Calculated properties

Crystal  Symmetry  Case  Theory  V/N [Å3/atom]
monoclinic CdMg₂Se₄Sn  C2/m  -  r²SCAN  22.9
PbCd2Se2Te  Immm  -  PET-OMAD-S (machine-learned potential)  26.1
Ba2Ag2Zn4GaPb  C2  -  r²SCAN  24.0
tetragonal Al₂LuPt₂  P4/nmm  ε_[110] = +1%, uniaxial  SG4  17.6